DFT results

| Crystal | Method | Remark | Calculated dielectric film band gap (E_g) [eV] |
|---|---|---|---|
| 1L-MoS₂ with an a-Ti₀.₇Sc₀.₃O₁.₅₉N₀.₁₈ overlayer | dielectric-dependent PBE0 | a learned potential made the glass; this method failed its lab check | 4.103 |
| 4H-SiC with an a-Si₀.₉Al₀.₁O₁.₄₂N₀.₃₅ overlayer | dielectric-dependent PBE0 | a learned potential made the glass | 7.209 |